Calculated properties

(-311) TB in monoclinic HfO2 by HSE06 (remark: from thin grains and few k-points, so it can be tenths of an eV off; the two grains' band edges are offset, which narrows the gap) → calculated band gap 5.28 eV, highest occupied level relative to the bulk valence band maximum 0.15 eV, lowest empty level relative to the bulk conduction band minimum -0.19 eV
SiC [P63mc], polytype 4H, tensile axis [10-11], other σij = 0 by HSE06 on r2SCAN geometries (remark: on a coarse k-mesh that may miss the band edges) → band gap (at r2SCAN's highest stress) 1.12 eV
Σ5 (430)/(100)[001] asymmetric tilt grain boundary in diamond-cubic Ge by HSE06 (remark: from thin grains and few k-points, so it can be tenths of an eV off) → calculated band gap 1.03 eV, highest occupied level relative to the bulk valence band maximum -0.14 eV, lowest empty level relative to the bulk conduction band minimum 0.19 eV
MgO [Fm-3m], cleavage along the (210) plane, both surfaces Mg–O terminated, initial interplanar distance 0.94 Å at the cleavage plane by r²SCAN (remark: on a k-mesh that may miss the band edges) → calculated band gap (at a rigid opening of 0.15 Å) 5.56 eV, calculated band gap (at a rigid opening of 0.3 Å) 5.35 eV, calculated band gap (at a rigid opening of 0.45 Å) 5.10 eV, calculated band gap (at a rigid opening of 0.51 Å) 5.00 eV, calculated band gap (at a rigid opening of 0.6 Å) 4.84 eV, calculated band gap (at a rigid opening of 0.8 Å) 4.49 eV
ZnO [P63mc], hexagonal wurtzite, shear plane (10-10), shear direction [-12-10], cell otherwise free to deform by r²SCAN (remark: on a coarse k-mesh that may miss the band edges) → band gap (at r2SCAN's highest stress) 1.27 eV
GaAs [F-43m], compression ∥ [111], all other σij = 0 by r²SCAN (remark: on a k-mesh that may miss the band edges) → calculated band gap (at 0% compressive strain) 0.91 eV, calculated band gap (at 0.8% compressive strain) 0.90 eV, calculated band gap (at 2% compressive strain) 0.87 eV, calculated band gap (at 4% compressive strain) 0.67 eV, calculated band gap (at 6% compressive strain) 0.34 eV, calculated band gap (at 8% compressive strain) 0.00 eV
free-standing monolayer ZrNCl (β) by G0W0@r2SCAN → calculated band gap 3.54 eV
LiNbO3 [R3c], LiNbO3-type structure, in hydrostatic tension by HSE06 on r2SCAN geometries (remark: past the first instability in r2SCAN; on a coarse k-mesh that may miss the band edges) → band gap (at r2SCAN's highest stress) 4.87 eV
Σ9 (111)/(-1-15)[1-10] asymmetric tilt grain boundary in diamond-cubic C by GGA-PBEsol (remark: from thin grains and few k-points, so it can be tenths of an eV off; the two grains' band edges are offset, which narrows the gap; the boundary was relaxed in a higher electronic state) → calculated band gap 0.78 eV
[1-10] asymmetric tilt Σ3 (441)/(225) GB of Si (diamond structure) by HSE06 (remark: from thin grains and few k-points, so it can be tenths of an eV off; the two grains' band edges are offset, which narrows the gap) → calculated band gap 0.00 eV
GaN [P63mc], ordered substitutional alloy with Al occupying 1/2 of the Ga sites, wurtzite, charge-neutral GaAlN2 supercell, space group P3m1, Al occupying entire (0001) planes, uniaxial tension along [0001], other stress components relaxed by r²SCAN (remark: on a k-mesh that may miss the band edges) → calculated band gap (from the highest filled to the lowest empty level, so zero if the guest adds carriers, at 12.5% tensile strain) 1.86 eV, calculated band gap (from the highest filled to the lowest empty level, so zero if the guest adds carriers, at 15% tensile strain) 1.65 eV, calculated band gap (from the highest filled to the lowest empty level, so zero if the guest adds carriers, at 16.2% tensile strain) 1.58 eV, calculated band gap (from the highest filled to the lowest empty level, so zero if the guest adds carriers, at 17.5% tensile strain) 1.60 eV
Ga2O3 [C2/m], β-Ga2O3 type, a > c > b, monoclinic angle 104°, [010] tension, other stress components relaxed by r²SCAN (remark: past the first instability in r2SCAN; on a coarse k-mesh that may miss the band edges) → band gap (at r2SCAN's highest stress) 2.16 eV